Computed values

β-Ga2O3, strontium at the gallium position (Sr_Ga), charge +2, spin 3/2, on the Ga site with 6 O at a mean 2.00 Å, about Cs symmetry, nucleus: Sr with 7 O at 2.33 to 2.76 Å, part of the defect, 2.38 Å from the atom with the most spin
functional: r2SCAN on HSE06 geometries
remark: a lower, rearranged state exists; a state with opposed spins is lower; the ground state is unsure
⁸⁷Sr QCC (eQV_zz/h): -38.9 MHz
∫(ρ↑ − ρ↓) dV over the atom's Voronoi cell: 0.017 electrons